First-principles data

Calculations on the HfZr2Ag(110) surface (P4/mmm, #123) (8.9 Å film) with HSE12s yield a work function of 3.88 eV.
With HLE17, we obtain for the point defect Mo_P in chalcopyrite-type CuPN2 (25% Mo) a net spin moment of the cell of 1.001 μB.
With AM05, we obtain for the FeAlGe(001) surface (P4/nmm, #129) (16.4 Å film) (remark: doubtful: it includes the strain energy of another functional's geometry) a surface energy of 1.54 J/m².
With PBEsol, we obtain for CrCo8 (I4/mmm, #139) (remark: doubtful) a net moment of 0.94 μB per atom.
With HSE06, we obtain for the point defect C_P in K2NaInP2 (C2/c, #15) (1 in 8) (remark: doubtful: it includes the strain energy of another functional's geometry) a substitution energy of 4.78 eV.
Calculations on B3PAsSb (Cm) with HSE06 yield a theoretical widest gap near the Fermi level of 1.271 eV and a theoretical gap between filled and empty levels of 1.271 eV.
With PET-OMat-S (machine-learned potential), we obtain for Ca3Pt2In3 (P-62m, #189) a shear modulus (Hill average) of 15.90 GPa, a Young's modulus (Hill average) of 42.54 GPa, an elastic constant C11 of 72.34 GPa, an elastic constant C12 of 42.98 GPa, an elastic constant C13 of 35.78 GPa and an elastic constant C33 of 42.61 GPa.
Calculations on NaSnF2Br (P21/m) with PET-MAD-S 1.6 (machine-learned potential) yield an energy of formation of -2.23 eV per atom.
Calculations on the (110) surface of UTi2O6 (C2/m) (13.7 Å film) with optPBE-vdW yield a net moment of 0.22 μB per atom.
With rVV10, we obtain for the point defect W_Nb (site 3 of 3) in 4H-niobium(IV) selenide (1 in 12) a substitution energy of 1.12 eV.
Calculations on Pb substituting for Ga (site 4 of 5) in In3Ga5P7As (Pmm2) (1 in 10) with PBEsol (remark: doubtful) yield a substitution energy of 1.78 eV.
Calculations on the neutral point defect Ta_Mo in ordered TaW0.5Mo0.5N2 (P3m1, #156) (32-atom cell, from the pure elements) with GAM (remark: doubtful: it includes the strain energy of another functional's geometry) yield a defect formation energy of -1.08 eV.